DFT results

crystal	space group	method	remark	highest Γ-point phonon frequency [cm-1]
Cs2K3NaH4Br2	Amm2	DFT-PBEsol	without LO-TO splitting	908
HgPb3Se3Te	R3m	GFN1-xTB (tight binding)	without LO-TO splitting	194
LaRh2B2O	I4/mmm	DFT-HSE06	without LO-TO splitting	636
Ta2WRh	Fm-3m	PET-OMat-S (machine-learned potential)	without LO-TO splitting	181